Ba6RhPd2Au (R3) by GGA-PBEsol => density of states within about 0.4 eV of the Fermi energy 0.605 states/eV per atom
Sr2LaRh4Sb3 (C222), Co substitutional on Rh (site 1 of 3), 1 out of 12 by r²SCAN => density of states within about 0.4 eV of the Fermi energy 0.541 states/eV per atom, degree of spin polarisation around E_F 1.43 %, net magnetic moment of the simulation cell (spin only) 1.991 μB, maximum local spin moment 1.481 μB
Ta2NbRu (Fm-3m), neutral Ta vacancy, simulation box of 32 atoms by rev-vdW-DF2 => density of states within about 0.4 eV of the Fermi energy 0.773 states/eV per atom
B2 RhAl (Pm-3m), Sb substituting for Al, 1 in 16 by TM => density of states within about 0.4 eV of the Fermi energy 0.474 states/eV per atom
Ba2AuAg3Sn4 (C222) by rev-vdW-DF2 => density of states within about 0.4 eV of the Fermi energy 0.461 states/eV per atom
VCo7 (P-6m2), neutral vanadium-on-Co antisite defect (site 2 of 3), simulation box of 24 atoms by GGA-PBEsol (remark: doubtful) => density of states within about 0.4 eV of the Fermi energy 1.184 states/eV per atom, degree of spin polarisation around E_F -12.34 %, net magnetic moment of the simulation cell (spin only) 16.62 μB, maximum local spin moment 1.413 μB
A15 V3Sn (Pm-3n), Mo substituting for V, 16.7% Mo by optB88-vdW => density of states within about 0.4 eV of the Fermi energy 1.229 states/eV per atom
AuInSn (P4_2/mmc), Ge substitutional on Sn, x_Ge = 12.5% by v2-sregTM => density of states within about 0.4 eV of the Fermi energy 0.364 states/eV per atom